compound; space group; case; functional; mean distance to the nearest neighbour [Å]; mean distance from the Ti site to its 6 nearest neighbours [Å]
monoclinic ZrTi₃SSe₇; Cm, No. 8; in the ZrSn₃SSe₇ lattice; r2SCAN+rVV10; 2.560; 2.607